Computed values

r²SCAN predicts that a freestanding 0.78 nm (001) film of moly disilicide (MoSi2) (I4/mmm) (6 atomic layers thick, terminated on each side by Si 1.29 Å above the next Mo plane before relaxation, ordered top-side Cl adsorption at 9.7×10¹⁴ atoms/cm², [010] transport at 300 K, resolved by projection onto atom-centered spheres) (remark: the adsorbed atoms are so close that they probably repel and overlap) has a relative contribution of atomic layer 6 from the top (silicon) to the ballistic conductance of 9.8 %. r2SCAN+rVV10 gives polar orthorhombic (Pca21) Hf0.5Zr0.5O2 with Ba on 3.12% of the cation sites and compensating vacancies on 1.56% of the O sites (fully relaxed Zr16Hf15BaO63 supercell, one special quasi-random structure) (remark: not checked against measurements) a tr(ε∞)/3 of 4.88. LAK on r2SCAN geometries gives an In atom (bonded to 6 O; 3.83 Å from the defect) at interstitial H (charge +1; as a hydroxyl; nearest metals Ga at 2.5 Å, Ga at 2.6 Å, Zn at 2.6 Å, In at 2.7 Å and Ga at 2.9 Å) in low-density amorphous InGaZnO4 (5.24 g/cm³) (remark: such values missed their lab check, which had only other elements; a learned potential made the glass) a ¹¹⁵In NQCC (C_Q) of 242 MHz. ωB97M-V/SMD//B3LYP-D4 predicts that acid hydrolysis of the Si–N bond in the silicon nitride cluster model Si(NH2)2F-NH2 by H3O⁺ in aqueous solution (explicit solvation by 3 further H2O, 1 mol/L etchant, second pathway other than the lowest identified, proceeding associatively) (remark: this method missed its lab check; ωB97M-V's Si-N barriers are far below those from measured etch rates) has an activation free energy at 25 °C (largest rise from the reactants or any earlier minimum) of 51.9 kJ mol⁻¹.